Calculated properties

At the DFT-HSE06 level, an interstitial Cu atom (Cu_{i}) in C-type Sc2O3 (remark: the guest may have taken a host atom's site; this charge state isn't settled) shows a nearest-neighbor Cu-O distance (charge state -1) of 1.95 angstrom.
At the DFT-HSE06 level, Cu on Mg's site in MgO in Fm-3m shows a nearest-neighbor Cu-O distance (charge state +1) of 2.03 angstrom, an off-centre displacement of the Cu atom at charge +1 of 0.00 angstrom, a nearest-neighbor Cu-O distance (charge state 0) of 2.06 angstrom and an off-centre displacement of the Cu atom at charge 0 of 0.00 angstrom.
At the DD-RSH-CAM level, an interstitial Cu atom (Cu_{i}) in HfZrO4 in P2_1, No. 4 (ordered phase of the alloy) (remark: this charge state isn't settled) shows a nearest-neighbor Cu-O distance (charge state -2) of 2.07 angstrom and a nearest-neighbor Cu-O distance (charge state -3) of 2.07 angstrom.
According to DD-RSH-CAM, a substitutional Cu impurity at the Hf site (CuHf) in o-HfO2 in Pca2_1, No. 29 has a nearest-neighbor Cu-O distance (charge state -2) of 1.98 angstrom, an off-centre displacement of the Cu atom at charge -2 of 0.25 angstrom, a nearest-neighbor Cu-O distance (charge state -3) of 2.08 angstrom and an off-centre displacement of the Cu atom at charge -3 of 0.31 angstrom.
At the DFT-HSE06 level, Cu on Pb's site in Pb2ZrTiO6 in R3m (on the 3a site with 9 O neighbours at a mean 2.77 Å) (remark: this charge state isn't settled) shows a nearest-neighbor Cu-O distance (charge state +1) of 1.82 angstrom, an off-centre displacement of the Cu atom at charge +1 of 1.51 angstrom, a nearest-neighbor Cu-O distance (charge state 0) of 1.95 angstrom, an off-centre displacement of the Cu atom at charge 0 of 1.40 angstrom, a nearest-neighbor Cu-O distance (charge state -1) of 1.99 angstrom and an off-centre displacement of the Cu atom at charge -1 of 1.24 angstrom.
At the DD-RSH-CAM level, a substitutional Cu impurity at the Sn site (CuSn) in rutile SnO2 shows a nearest-neighbor Cu-O distance (charge state +1) of 1.99 angstrom, an off-centre displacement of the Cu atom at charge +1 of 0.00 angstrom, a nearest-neighbor Cu-O distance (charge state 0) of 1.93 angstrom, an off-centre displacement of the Cu atom at charge 0 of 0.10 angstrom, a nearest-neighbor Cu-O distance (charge state -1) of 2.01 angstrom and an off-centre displacement of the Cu atom at charge -1 of 0.00 angstrom.
At the DD-RSH-CAM level, interstitial Cu in ZrO2 in Pca21 shows a nearest-neighbor Cu-O distance (charge state +3) of 1.78 angstrom, a nearest-neighbor Cu-O distance (charge state +2) of 1.87 angstrom, a nearest-neighbor Cu-O distance (charge state +1) of 1.91 angstrom and a nearest-neighbor Cu-O distance (charge state -1) of 2.02 angstrom.
At the DD-RSH-CAM level, an interstitial Cu atom (Cu_{i}) in alpha-quartz SiO2 in P3_221, No. 154 shows a nearest-neighbor Cu-O distance (charge state +2) of 1.89 angstrom, a nearest-neighbor Cu-O distance (charge state +1) of 1.97 angstrom and a nearest-neighbor Cu-O distance (charge state -1) of 2.13 angstrom.
At the DFT-r2SCAN level, an interstitial Cu atom (Cu_{i}) in alpha-quartz GeO2 in P3_121, No. 152 shows a nearest-neighbor Cu-O distance (charge state +2) of 1.90 angstrom.
According to DFT-r2SCAN, a substitutional Cu impurity at the Be site (CuBe) in wurtzite BeO has a nearest-neighbor Cu-O distance (charge state +1) of 1.82 angstrom, an off-centre displacement of the Cu atom at charge +1 of 0.15 angstrom, a nearest-neighbor Cu-O distance (charge state 0) of 1.83 angstrom, an off-centre displacement of the Cu atom at charge 0 of 0.04 angstrom, a nearest-neighbor Cu-O distance (charge state -1) of 1.92 angstrom and an off-centre displacement of the Cu atom at charge -1 of 0.05 angstrom.
At the DFT-r2SCAN level, an interstitial Cu atom (Cu_{i}) in alpha-Al2O3 in R-3c, No. 167 (remark: this charge state isn't settled) shows a nearest-neighbor Cu-O distance (charge state +3) of 1.93 angstrom, a nearest-neighbor Cu-O distance (charge state +2) of 1.92 angstrom, a nearest-neighbor Cu-O distance (charge state 0) of 1.98 angstrom and a nearest-neighbor Cu-O distance (charge state -1) of 2.01 angstrom.
At the DFT-HSE06 level, a substitutional Cu impurity at the Si site (CuSi) in sinoite (Si2ON2) shows a nearest-neighbor Cu-O distance (charge state +1) of 1.78 angstrom, an off-centre displacement of the Cu atom at charge +1 of 0.20 angstrom, a nearest-neighbor Cu-O distance (charge state 0) of 1.79 angstrom, an off-centre displacement of the Cu atom at charge 0 of 0.10 angstrom, a nearest-neighbor Cu-O distance (charge state -1) of 1.82 angstrom and an off-centre displacement of the Cu atom at charge -1 of 0.18 angstrom.
According to DD-RSH-CAM, a substitutional Cu impurity at the Li site (CuLi) in ferroelectric LiNbO3 has a nearest-neighbor Cu-O distance (charge state +4) of 1.92 angstrom, an off-centre displacement of the Cu atom at charge +4 of 0.15 angstrom, a nearest-neighbor Cu-O distance (charge state +3) of 1.95 angstrom, an off-centre displacement of the Cu atom at charge +3 of 0.20 angstrom, a nearest-neighbor Cu-O distance (charge state +2) of 1.97 angstrom and an off-centre displacement of the Cu atom at charge +2 of 0.22 angstrom.
According to DFT-r2SCAN, a substitutional Cu impurity at the Ti site (CuTi) in cubic SrTiO3 in Pm-3m, No. 221 (remark: this charge state isn't settled) has a nearest-neighbor Cu-O distance (charge state +1) of 1.90 angstrom and an off-centre displacement of the Cu atom at charge +1 of 0.00 angstrom.